At the r2SCAN level, InSb (space group F-43m) (in shear on (111) along [1-10], other stresses relaxed) shows a lowest phonon frequency on a small supercell's q-grid at shear strain γ = 24.5% (zone-center acoustic modes omitted, negative for an unstable mode) of 0.95 THz.
According to r2SCAN, pentatungsten trisilicide (space group I4/mcm) (W₅Si₃-type phase, stretched in the [001] direction under uniaxial stress conditions) has a lowest normal-mode frequency of a small supercell at tensile strain ε = 5% (centre-of-mass translations omitted, negative for an unstable mode) of 1.47 THz.